Simulation summary

With r2SCAN meta-GGA, we obtain for an In atom (bonded to 6 O; 3.57 Å from the defect) at interstitial H (charge +1; as a hydroxyl; nearest metals In at 2.6 Å, Zn at 2.6 Å, In at 2.7 Å, In at 2.8 Å and Ga at 3.2 Å) in amorphous In-Ga-Zn oxide (In:Ga:Zn = 4:1:1) (remark: not checked against measurements; a learned potential made the glass; without the cell's charged background, about 0.2 eV higher per unit of positive charge; with the core hole its sign may differ) an initial-state In 1s core-level shift (CLS) from the mean In binding energy in the defect-free film of -0.41 eV and an initial-state contribution to the In 1s binding energy shift, referenced to the same atom with no defect present of 0.01 eV.